DFT results

At the r2SCAN+D3(BJ) level, dibarium stannate in Fddd, #70 shows an electron effective mass of 0.43 m_0.
At the GGA-PBEsol level, LiNbRuSi in F-43m shows a shear modulus (VRH average) of 95.59 GPa, a Young's modulus E in the Hill approximation of 246.2 GPa, an elastic modulus C11 of 272.7 GPa, an elastic modulus C12 of 153.8 GPa and an elastic modulus C44 of 131.4 GPa.
At the rev-vdW-DF2 level, HfZrI4Cl2 in C2, #5 (-2% (001) biaxial strain) shows a ΔE vs. the undeformed cell of 2.569 meV/atom and a mean in-plane stress σ∥ (positive = tensile) of -0.557 GPa.
According to r²SCAN, Cs4BiPO5 in Cm, #8 (remark: doubtful) has a hole eff. mass (directional harmonic avg.) of 3.087 m_0.
According to HSE06+D3, O1-nickel(IV) oxide (remark: doubtful: two programs disagree under rVV10) has a unit-cell edge length c of 4.584 Å.
According to r2SCAN+D3(BJ), C2H6N10S2 in P-1 has a longest N bond length in the first coordination shell of 1.362 Å.
According to G0W0+BSE, C5H6N2O5 in P-1 (at 4 GPa) has a lowest direct exciton binding energy of 1.501 eV, a first bright exciton energy EX of 4.032 eV and a BSE refractive index at 589 nm of 1.825.
According to rev-vdW-DF2, LaHBrI in P-3m1, #164 has a calculated band gap of 3.1 eV.
At the HSE level, Co3PtSe4S4 in C2/m, #12 shows a calculated band gap of 0.0 eV.
At the vdW-DF2 level, Ba2AgAuIn in Imm2, #44 (ε_[010] = +1.2%, uniaxial) (remark: doubtful: it relaxed to a cell whose proportions differ from the given one's by over 8%) shows a DOS near EF (about ±0.2 eV) of 0.778 states/eV per atom, a ΔE vs. the undeformed cell of 0.400 meV/atom and a σ (uniaxial, tension positive) of 0.315 GPa.
According to TASK, TiIrSi in Pnma, #62 has a spectral reflectance at 589 nm of 51.63 %, a n(589 nm) of 3.737, an extinction coefficient at 589 nm of 2.910, a n(193 nm) of 2.001 and an extinction coefficient at 193 nm of 2.117.
According to LAK, Lu3HfN4 in Cmmm, #65 (lattice parameters set to Y3HfN4 values) has a DOS near EF (about ±0.2 eV) of 0.133 states/eV per atom.
At the PBEsol+SOC level, Y8Fe in P-62m, #189 shows a DOS near EF (about ±0.2 eV) of 1.375 states/eV per atom, a maximum site-projected spin moment of 1.180 Bohr magnetons and a maximum magnitude of the site-projected orbital moment of 0.063 Bohr magnetons.
According to GGA-PBEsol, CaZnGe in P63/mmc, #194 has a DOS near EF (about ±0.2 eV) of 0.200 states/eV per atom.
According to r2SCAN+D3(BJ), alpha-Bi2SeO5 (+4.5% (010) biaxial strain) has a ΔE vs. the undeformed cell of 16.57 meV/atom and a mean in-plane stress σ∥ (positive = tensile) of 3.381 GPa.
At the vdW-DF2 level, PbC2O4 in C2/c shows a hole eff. mass (directional harmonic avg.) of 1.696 m_0.
At the r²SCAN level, GdSbO4 in I41/a shows a formation energy of -2.5 eV atom⁻¹.
According to r²SCAN, TaNb2W5 in Cmcm has a calculated band gap of 0.0 eV.
At the SCAN+rVV10 level, Mg4Au3In in P4/mmm shows a DOS near EF (about ±0.2 eV) of 0.289 states/eV per atom.
At the GW (G0W0 from PBEsol) level, Na2PdO3 in C2/m, #12 shows a calculated lowest direct bandgap of 2.562 eV.
According to optB86b-vdW, plutonium diselenide in P4/nmm, #129 has a DOS near EF (about ±0.2 eV) of 1.985 states/eV per atom, a spin polarization near EF of 92.39 % and a maximum site-projected spin moment of 5.018 Bohr magnetons.
At the r²SCAN level, K3SbBr6 in Fm-3m, #225 shows a V/N of 40 Å^3/atom.
According to rVV10, C2CuN2Se2 in C2/m, #12 has a DOS near EF (about ±0.4 eV) of 0.292 states/eV per atom, a spin polarization near EF of -0.67 % and a maximum site-projected spin moment of 0.110 Bohr magnetons.
At the GGA-PBEsol level, Ta4Nb7 in P-1 (at 6 GPa) shows a V/N of 17 Å^3/atom.